{"formula": "Cs3CrO8", "sg": "I-42m, no. 121", "xc": "AM05", "electron effective mass [m0]": 3.48}
{"formula": "Ba2ZrSnO6", "sg": "P4/mmm, no. 123", "xc": "DFT (PBEsol)", "electron effective mass [m0]": 0.31}
{"formula": "Na2GeSSe2", "sg": "Cmc21, no. 36", "xc": "r2SCAN+rVV10", "electron effective mass [m0]": 0.42}
{"formula": "PbZrO3", "sg": "Amm2, no. 38", "case": "uniaxial strain ε = +0.75% along [001]", "xc": "DFT (PBEsol)", "electron effective mass [m0]": 0.35}
{"formula": "Pb3ZnS4", "sg": "P-43m, no. 215", "xc": "hybrid DFT (HSE06)", "electron effective mass [m0]": 0.32}
{"formula": "wurtzite-stannite MgCu2SiSe4", "case": "+4.5% biaxial strain in (010), no Poisson relaxation", "xc": "DFT (r2SCAN)", "electron effective mass [m0]": 0.14}
{"formula": "Al7As5Sb2", "sg": "R3m", "xc": "DFT (r2SCAN)", "electron effective mass [m0]": 0.34}
{"formula": "LaTaO4", "sg": "I41/a", "xc": "DFT (r2SCAN)", "electron effective mass [m0]": 2.21}
{"formula": "Ba2CaAs2", "sg": "Ibam, no. 72", "xc": "DFT (PBEsol)", "electron effective mass [m0]": 0.26}
{"formula": "C6H4BrNO2", "sg": "P1", "case": "at 2 GPa", "xc": "r2SCAN+D3(BJ)", "electron effective mass [m0]": 3.32}
{"formula": "SrSn5Te6", "sg": "C2/m, no. 12", "xc": "DFT (PBEsol)", "remark": "doubtful: the gap is so narrow that the bands may be inverted", "electron effective mass [m0]": 0.10}
{"formula": "HgN2", "sg": "C2/m, no. 12", "xc": "DFT-LDA", "electron effective mass [m0]": 0.18}
{"formula": "Ga2Se2Te", "sg": "I41md, no. 109", "case": "-0.75% isotropic strain within the (001) plane", "xc": "SOGGA", "electron effective mass [m0]": 0.32}
{"formula": "KSbTe2", "sg": "R3m, no. 160", "xc": "DFT (PBEsol)", "electron effective mass [m0]": 0.14}
{"formula": "chalcopyrite AgGaTe2", "case": "uniaxial strain ε = -1% along [110]", "xc": "DFT (r2SCAN)", "electron effective mass [m0]": 0.08}
{"formula": "Al6BAs7", "sg": "R3m", "xc": "DFT (PBEsol)", "electron effective mass [m0]": 0.10}
{"formula": "ordered HfGe0.5Si0.5O4", "sg": "I-4, no. 82", "case": "+1.5% biaxial strain in (001), no Poisson relaxation", "xc": "DFT (r2SCAN)", "electron effective mass [m0]": 1.38}
{"formula": "InGa4AlAs6", "sg": "Pmm2", "xc": "vdW-DF", "electron effective mass [m0]": 0.04}
{"formula": "BaSiO3", "sg": "Pm-3m, no. 221", "case": "keeping the SrSiO3 lattice", "xc": "GAM", "electron effective mass [m0]": 0.28}
{"formula": "C26H26Br2N2O3", "sg": "P-1, no. 2", "xc": "HSE06+D3(BJ)", "remark": "doubtful: the cell isn't fully relaxed", "electron effective mass [m0]": 6.17}
{"formula": "WSe2", "sg": "P-6m2, no. 187", "xc": "DFT-LDA", "electron effective mass [m0]": 0.53}
{"formula": "Cd2Zn4S5Te", "sg": "P3, no. 143", "case": "-4.5% biaxial strain in (0001), no Poisson relaxation", "xc": "DFT (PBEsol)", "electron effective mass [m0]": 0.15}
{"formula": "beta-cristobalite SiO2", "sg": "I-42d", "case": "-2.4% biaxial strain in the (100) plane", "xc": "SCAN+rVV10", "electron effective mass [m0]": 0.53, "observed": "SiO2 (amorphous): electron mass = 0.5 m_e (film, tunnelling effective mass, thermally grown thin oxide, Fowler-Nordheim tunnelling)"}
{"formula": "KCO2H", "sg": "Cmcm, no. 63", "case": "+2% biaxial strain in (100), no Poisson relaxation", "xc": "DFT (PBEsol)", "electron effective mass [m0]": 1.97}